First-principles data

Within DFT-PBEsol, Ti4GaC2Se (P-6m2) is found to have a lowest optical phonon at the zone centre (negative if imaginary) of 101.0 cm⁻¹.